formula  symmetry  system  method  result
Mg4ZnO5  I4/m  -  vdW-DF3-opt2  calculated smallest direct gap 3.984 eV
AlGa3Mg2O8  #160  biaxially strained by -2.25% in the (0001) plane, cell otherwise fixed  DFT-LDA  calculated smallest direct gap 3.399 eV
CdSnAg2Cl6  #146  -  evGW0@r2SCAN  calculated smallest direct gap 4.824 eV
bismuth trifluoride (BiF3)  #63  -  B3PW91  calculated smallest direct gap 6.818 eV
Zn2CdMgS4  #121  uniaxial strain ε = +0.75% along [110]  HSE06 hybrid DFT  calculated smallest direct gap 3.205 eV
RuTaAs  #216  -1.5% (111) biaxial strain  SCAN  calculated smallest direct gap 1.158 eV
cesium bifluoride (CsHF2)  #166  -  HSE06 hybrid DFT  calculated smallest direct gap 8.304 eV
SiGe7  #115  -  HSE06 hybrid DFT  calculated smallest direct gap 1.094 eV
Cs2TeSOF4  #8  -  WC  calculated smallest direct gap 2.081 eV
Pb2SrCs2Se4  #12  biaxially strained by -1.5% in the (001) plane, cell otherwise fixed  HSE06 hybrid DFT  calculated smallest direct gap 1.706 eV; E(ε) − E(0) 2.481 meV per atom; direction-averaged in-plane stress σ_ip (positive for tension) -0.736 GPa
PdCs2Te2  #71  -  mBEEF  calculated smallest direct gap 1.744 eV
strontium hexafluorogermanate (SrGeF6)  #225  -  HSE06 hybrid DFT  calculated smallest direct gap 8.678 eV
B2PSb  R3m  +1.5% uniaxial strain along [0001]  CAM-B3LYP  calculated smallest direct gap 5.034 eV
Ba4SiGeS4Se4  Pm  +0.75% uniaxial strain along [010]  DFT (PBEsol)  calculated smallest direct gap 2.039 eV
delafossite copper indium oxide  -  +3.6% shear, axes [11-20] and [1-100]  DFT (PBEsol)  calculated smallest direct gap 0.685 eV
CuPt-ordered GaAlAs2  R3m  -  HSE06 hybrid DFT  calculated smallest direct gap 1.329 eV
Zn2SiGeSe6  #146  uniaxial strain ε = +0.75% along [0001]  HSE06+D3(BJ)  calculated smallest direct gap 1.139 eV; E(ε) − E(0) 0.169 meV per atom; uniaxial tensile stress (negative in compression) 0.314 GPa
CuKCl2  #122  -  DD-RSH-CAM  calculated smallest direct gap 5.303 eV
Mg2BaO3  #71  -0.8% (100) biaxial strain  HSE06 hybrid DFT  calculated smallest direct gap 5.041 eV
Zn3Be2SSe4  #160  -  r2SCAN0  calculated smallest direct gap 4.107 eV
CdLi4N2  #166  -  DFT-LDA  calculated smallest direct gap 1.588 eV
CdScCsBr6  #149  cell parameters taken from CsScCdCl6  evGW0@r2SCAN  calculated smallest direct gap 6.333 eV
chalcopyrite zinc tin nitride  #122  -1% (001) biaxial strain  mTASK  calculated smallest direct gap 0.798 eV
SnPtS3Se  C2/m  -  r2SCAN meta-GGA  calculated smallest direct gap 1.304 eV